Calculated properties

Task: estimate the HSE06 result for ordered BaAl<sub>0.25</sub>In<sub>0.75</sub>SnH (P3m1).
Answer: E<sub>f</sub> -0.55 eV atom⁻¹

Q: What does HSE06 give for a neutral Mn vacancy in intermetallic Ti<sub>3</sub>MnRh<sub>2</sub> (P4/mmm) (24-atom cell, μ<sub>i</sub> = μ<sub>i</sub>(pure element)) (remark: doubtful: it includes the strain energy of another functional's geometry)?
A: The formation energy is 0.78 eV.

Q: What does HSE06 give for a (11-20)-oriented surface of sodium lithium lanthanum phosphide NaLi<sub>2</sub>LaP<sub>2</sub> (P-3m1) (8.6 Å thick film)?
A: The ionisation energy is 4.02 eV.

Q: What does AM05 give for the (11-20) surface of V2AlN (P63/mmc) (7.1 Å film) (remark: doubtful: it includes the strain energy of another functional's geometry)?
A: The surface energy per unit area is 2.69 J/m^2.

Task: estimate the r2SCAN+rVV10 result for Sb substituting for Al in AlN (F-43m) (1 in 27).
Answer: ΔE<sub>sub</sub> 7.96 eV

Task: estimate the MACE-MPA-0+D3(BJ) (machine-learned potential) result for I substituting for Te (site 1 of 4) in AuGaTe2 (P1) (1 in 12).
Answer: ΔE<sub>sub</sub> -0.73 eV

Task: estimate the PBEsol result for substitutional Re on the W site (next to 3 Mo, 4 Ta and 7 W) in intermetallic Ta<sub>2</sub>W<sub>4</sub>Mo (R-3m) (substituted fraction x = 1/16).
Answer: ΔE<sub>sub</sub> -0.32 eV

Q: What does DD-r2SCANH give for a neutral Cu interstitial defect in ordered In<sub>0.125</sub>Ga<sub>0.625</sub>Al<sub>0.25</sub>N (P3m1) (48 atoms per supercell) (remark: doubtful)?
A: The theoretical largest energy gap near the Fermi level is 1.096 eV, the M<sub>tot</sub> per cell is 0.500 μ_B and the maximum site-projected spin moment is 0.063 μ_B.